Calculated properties

compound & space group & functional & result \\
\hline
AgInGaSn & #25 & r2SCAN & mean Bader atomic volume of silver 19.5 Å³; mean Bader atomic volume of indium 23.1 Å³; mean Bader atomic volume of gallium 18.4 Å³; mean Bader atomic volume of tin 27.0 Å³ \\
LuAlSi & #63 & r2SCAN & mean Bader atomic volume of lutetium 15.2 Å³; mean Bader atomic volume of aluminum 12.5 Å³; mean Bader atomic volume of silicon 27.4 Å³ \\
K2Sc2SnO6 & C2/m & r2SCAN & mean Bader atomic volume of potassium 18.9 Å³; mean Bader atomic volume of scandium 8.5 Å³; mean Bader atomic volume of tin 10.3 Å³; mean Bader atomic volume of oxygen 15.8 Å³ \\
C7H6O5 & #14 & r2SCAN+rVV10 & mean Bader atomic volume of carbon 8.4 Å³; mean Bader atomic volume of hydrogen 3.2 Å³; mean Bader atomic volume of oxygen 15.7 Å³ \\
RbPbPSe4 & #11 & r2SCAN+rVV10 & mean Bader atomic volume of rubidium 28.7 Å³; mean Bader atomic volume of lead 25.0 Å³; mean Bader atomic volume of phosphorus 14.3 Å³; mean Bader atomic volume of selenium 35.0 Å³ \\
C11H16O2 & P21 & r2SCAN+rVV10 & mean Bader atomic volume of carbon 9.6 Å³; mean Bader atomic volume of hydrogen 6.0 Å³; mean Bader atomic volume of oxygen 15.8 Å³ \\
PtZn8 & #139 & r2SCAN & mean Bader atomic volume of platinum 20.3 Å³; mean Bader atomic volume of zinc 13.2 Å³ \\
Rb4CuSi2O7 & #2 & r2SCAN+U & mean Bader atomic volume of rubidium 26.3 Å³; mean Bader atomic volume of copper 14.7 Å³; mean Bader atomic volume of silicon 2.9 Å³; mean Bader atomic volume of oxygen 17.9 Å³ \\
LaAg3Al2 & #191 & r2SCAN & mean Bader atomic volume of lanthanum 24.1 Å³; mean Bader atomic volume of silver 24.0 Å³; mean Bader atomic volume of aluminum 12.7 Å³ \\
KTl3Np2Te6 & #12 & r2SCAN+rVV10 & mean Bader atomic volume of potassium 22.1 Å³; mean Bader atomic volume of thallium 31.4 Å³; mean Bader atomic volume of neptunium 23.5 Å³; mean Bader atomic volume of tellurium 44.2 Å³ \\
Y3Pd2Cu & #11 & r2SCAN & mean Bader atomic volume of yttrium 16.8 Å³; mean Bader atomic volume of palladium 28.9 Å³; mean Bader atomic volume of copper 24.4 Å³ \\
Ca3B2N4 & #58 & r2SCAN & mean Bader atomic volume of calcium 12.6 Å³; mean Bader atomic volume of boron 3.5 Å³; mean Bader atomic volume of nitrogen 21.1 Å³ \\